Calculated properties

According to PET-OMat-S (machine-learned potential), In₂AlSb₃ (space group Imm2) has a shear modulus (Hill average) of 20.21 GPa, a Young's modulus (Hill average) of 51.83 GPa, a Poisson's ratio (Hill average) of 0.282, a Vickers hardness (empirical estimate) of 3.052 GPa, a longitudinal speed of sound in a polycrystal of 3.641 km/s and a transverse speed of sound in a polycrystal of 2.006 km/s.
At the DFT (PBE) level, Zr3Co6Ga2 (space group Im-3m) shows a volume of 14.3 Å³ per atom.